First-principles data

formula & space group & case & functional & remark & result \\
\hline
gaseous InMe2I & - & name: iododimethylindium & binary-encounter-Bethe (BEB) theory on Hartree-Fock orbitals with an ωB97M-V threshold & not checked against measurements & electron-impact total ionization cross section (TICS) at 70 eV 15.3 Å²; electron-impact total ionization cross section (TICS) at 100 eV 14.5 Å²; electron-impact total ionization cross section (TICS) at 200 eV 11.2 Å²; electron-impact total ionization cross section (TICS) at 500 eV 6.52 Å²; electron-impact total ionization cross section (TICS) at 1000 eV 3.96 Å² \\
IrCl3 + H⁻ channel of DEA to gaseous IrHCl3 & - & - & r2SCAN-D4//ωB97X-D3(BJ) & not checked against measurements & thermochemical threshold E_th(0 K) 1.99 eV \\
elementary step AlH3(N(CH3)3)* → AlH2(N(CH3)3)* + H* over the Ir(111) slab & - & - & optB88-vdW//rev-vdW-DF2 & this method puts whole depositions too far uphill & surface reaction energy ΔE, each adsorbate in its own cell -0.09 eV \\
the aqueous oxidation of the Si-Si bond of SiF3-Si(SiH3)3 (a cluster model of silicon) by HO2⁻ & - & 3 further explicit waters, etchant at 1 mol/L, multistep oxidation & PBE0-D3(BJ)/SMD//B3LYP-D4 & this method missed its lab check & reactant-complex free energy at 25 °C, referenced to the free reactants 24.7 kJ mol⁻¹; free energy of the adduct intermediate relative to the isolated reactants at 25 °C -54.2 kJ mol⁻¹; Gibbs energy of the second transition state relative to the separated reactants (2 Si-O bonds form, Si-Si breaks, O-O breaks and 2 H transfers, 25 °C) -33.9 kJ/mol; G(product complex) − G(separated reactants) at 25 °C -547.1 kJ mol⁻¹ \\
HCl-induced splitting of InF2(H2O)-OIn(OH)2(H2O) (In2O3 model cluster) at its In–O bond under aqueous conditions & - & 3 additional explicit water molecules, 1 M preassociated etchant, incoming ligand binds to the metal first & ωB97M-V/C-PCM//B3LYP-D4 & this method missed its lab check; the metal has fewer neighbors than in many solids, so may react far more easily than its film; the metal may hold too few waters; ωB97M-V's barriers on metals are below measured ones; forms with a further bridge, which can be much lower, were left out & overall free-energy barrier ΔG‡ (25 °C, largest climb from the reactants or any earlier minimum) 66.6 kJ mol⁻¹; log₁₀(k_TST/s⁻¹) per bond (25 °C, [preassociated etchant] = 1 M) 1.1 \\
fragmentation of a free OH molecule into the O⁻ anion and atomic hydrogen upon electron capture & - & - & PBE0-D3(BJ)//ωB97X-D3(BJ) & not checked against measurements & thermochemical threshold E_th(0 K) 2.95 eV \\
bare ruthenium(0001) & - & dicarbonyl(cyclopentadienyl)cobalt adsorbed on a full inhibitor layer of (dimethylamino)trimethylsilane (bound by SiMe3(NMe2) → SiC5H14N* + ½ H2; 1.9 per nm²), 1.57 nm² periodic slab, gas held at 10 Pa & transition-state theory on r2SCAN+rVV10 & not checked against measurements; it binds more strongly between the inhibitors; with estimated vibrations & log10(equilibrium coverage) of the molecularly adsorbed species at 250 °C, as a fraction of sites and with reactions neglected -9.9 \\
second intermediate in the aqueous cleavage of the B-O bond of B(OH)2-OSi(OH)3 (a cluster model of borosilicate glass) by water (helped by H2SO4) & - & 3 further explicit waters, etchant at 1 mol/L, its parts already together, associative path; at this point: adduct & B3LYP-D4/C-PCM & - & B(central)–O(leaving) bond length 1.599 Å \\
the gas-phase ion-pair formation e⁻ + AcOEt → CH3CHOC(O)CH3⁺ + H⁻ + e⁻ & - & parent molecule: ethyl acetate & PBE0-D3(BJ)//ωB97X-D3(BJ) & not checked against measurements & thermochemical threshold E_th(0 K) 10.09 eV \\
amorphous In-Ga-Zn oxide (In:Ga:Zn = 1:2:1) & - & O atom (bonded to 3 In; to 3 In and 1 Ga without the defect; 3.99 Å from the defect) at an O vacancy holding one H (charge +1; as H on metal; the missing O was bonded to 3 In and 1 Ga; nearest metals In at 1.9 Å, In at 2.5 Å, In at 2.6 Å, Ga at 2.7 Å and Zn at 3.0 Å) & LAK on r2SCAN geometries & such values missed their lab check; a learned potential made the glass; includes a lasting rearrangement of the glass & ¹⁷O NMR quadrupolar coupling parameter C_Q 3.89 MHz \\
gaseous RhCp(N2) & - & name: (cyclopentadienyl)(dinitrogen)rhodium & ωB97M-V//ωB97X-D3(BJ) & a ground state's spin is unsure & contribution of rhodium 4d atomic orbitals to the molecular orbital that loses an electron on vertical ionization 42 %; contribution of carbon 2p atomic orbitals to the molecular orbital that loses an electron on vertical ionization 38 %; contribution of rhodium 5s atomic orbitals to the molecular orbital that loses an electron on vertical ionization 13 %; RMS radius of the vertically ionized orbital 1.9 Å \\
gaseous Hf(NEt2)4⁺ & - & doublet, cation of: tetrakis(diethylamido)hafnium & ωB97X-D3(BJ) & - & zero-point energy correction 15.217 eV \\
a shorted capacitor of tetragonal (P4mm) KNbO3 (001) between Ir-ended IrAl(001) electrodes & - & 17 cation planes thick, ending in NbO2, CsCl-type IrAl strained to fit the film, abrupt single-domain model, planes counted from the interface that the polarization points away from & r2SCAN+rVV10 & not checked against measurements; the electrode is strained by up to 6.1% & out-of-plane polar offset Δz(cation–anion) at cation plane 13 0.11 Å; out-of-plane polar offset Δz(cation–anion) at cation plane 14 0.05 Å; out-of-plane polar offset Δz(cation–anion) at cation plane 15 0.07 Å; out-of-plane polar offset Δz(cation–anion) at cation plane 16 0.00 Å; out-of-plane polar offset Δz(cation–anion) at cation plane 17 0.11 Å \\
electron-impact fragmentation of CoClBr gas into the cation CoCl⁺ and the atomic anion Br⁻ & - & - & CCSD(T)//ωB97X-D3(BJ) & not checked against measurements & thermochemical threshold E_th(0 K) 9.12 eV \\
diamond cubic Si & Fd-3m, No. 227 & substitutional germanium (Ge_Si), defect charge q = 0, n_def = 1 × 10^20 cm^-3, T = 300 K, RTA solution & HSE06 (partly with r2SCAN force constants) + T-matrix and Boltzmann transport & the same calculation in r2SCAN missed its lab check & cut-off frequency below which phonon modes account for 50% of the lattice heat conduction 1.7 THz; phonon mean free path at 50% cumulative thermal conductivity 1400 nm \\
Y+Ta co-substituted HfO2 with the tetragonal P42/nmc structure (cation-site fractions: 12.5% Y, 12.5% Ta) & - & unstressed, disorder represented by a single Hf24Y4Ta4O64 quasirandom cell & PBEsol & the same calculation in r2SCAN+rVV10 missed its lab check & total energy difference with respect to the polar Pca2_1 polymorph 20.2 meV per formula unit \\
ZrO2 & P42/nmc & interstitial Na, in the growth that favours it most, with chemical potentials relative to the elements of -0.18 eV for Na & r2SCAN with HSE06 band edges & a lower state may be missing; not checked against measurements & formation energy (charge +1, Fermi level at VBM) -1.56 eV; formation energy (E_F = E_g/2) 1.30 eV \\
wurtzite-structure (B4) CoO(0001) with 5.7 bridging OH per nm², standing in for the native oxide of cobalt & - & reaction O-H* + MoOF4 → O-MoF4(OH)*, slab cell with a surface area of 1.40 nm² & rev-vdW-DF2//r2SCAN+rVV10 & not checked against measurements; its electronic state is in doubt; other bonds change too; this method nearly closes the oxide's gap & energy of the adsorbed products relative to the separated reactants, with surface annealing -1.51 eV \\
4H-SiC(0001) covered with H & - & neutral B atom on Si's site, lateral cell area of 0.98 nm² & r2SCAN+rVV10 & this method missed its lab check & segregation energy from the fifth atomic layer to the top atomic layer (negative if favourable) -0.17 eV; fifth-to-third atomic layer segregation energy ΔE_seg (negative when energetically favored) 0.05 eV; segregation energy from the fifth atomic layer to the top atomic layer, with that site's H gone to the gas as ½ H2 (negative if favourable) -1.57 eV \\
amorphous In-Ga-Zn-O (In:Ga:Zn = 2:2:1) & - & Ga atom (bonded to 5 O at 1.88 to 2.10 Å), undefected host, quenched structure no. 2 & HSE06 on r2SCAN geometries & such values missed their lab check; a learned potential made the glass & ⁷¹Ga quadrupolar coupling constant C_Q 14.1 MHz \\
regular Si-Si bond + F near the SiO2/Si(001) interface (model 3) & - & distance from interface 1 into the Si: 1.6 Å & HSE06 & one site in one model; the passivant doesn't stay bonded at the defect; the defect moves or rebonds away from this site & total spin magnetisation in charge state +1 0.00 Bohr magnetons; nearest-neighbor distance of the F atom, to Si, charge state +1 1.601 Å; intrinsic atomic orbital (IAO) partial charge of F in charge state +1 -0.54 e \\
H atom loss from gaseous SiH2(NH2) to form SiH(NH2) & - & - & PBE0-D3(BJ)//ωB97X-D3(BJ) & not checked against measurements & ΔE_diss(0 K) 2.25 eV \\
a-InGaZnO4 (6.9 OH/nm²) & - & Mg atom (bonded to 6 C, and to 2 O of the surface) of intact adsorbed MgCp2, adsorbate coverage of 0.86 per nm² & PBEsol ΔSCF on r2SCAN+rVV10 geometries & its lab check passed, but had no case like this; one small patch, and a learned potential made the glass; the surface is metastable, as it has a lower form; partly dissociated, with a bond stretched by over 18%; its calibration, in a metal, may not carry over; a bond of the surface opens & Mg 2p3/2 binding energy (referenced to the vacuum level of the adsorbate-free surface, calibrated to one measured line) 55.07 eV \\
a-HfO2 (6.7 OH/nm²) & - & reaction O-H* + HfCl4 → O-HfCl3* + HCl at a full inhibitor layer of (dimethylamino)trimethylsilane (bound by SiMe3(NMe2) + H* → SiC3H9* + C2H7N; 2.5 per nm²), slab cell with a surface area of 1.19 nm² & ωB97M-V//r2SCAN+rVV10 & not checked against measurements; one patch of a glass that a learned potential made & energy of the transition state with respect to the separated reactants -0.50 eV; surface reaction barrier starting from the adsorbed state 1.08 eV; change in transition-state energy due to the inhibitor (inhibited − uninhibited, most favorable site on each) 1.10 eV; adsorbed-product state energy with respect to the isolated reactants -0.75 eV; overall energy change of reaction from isolated reactants to isolated products -0.60 eV \\